With DFT (PBEsol), we obtain for the point defect C_B in cubic BAs in F-43m (electrically neutral, paramagnetic with 1 unpaired e⁻) (remark: rough, as its electronic state depends on the k-points; sensitive to a small gap between the defect's levels) a C–As stretching force constant for the 4 nearest As neighbors of 5.2 eV/Å².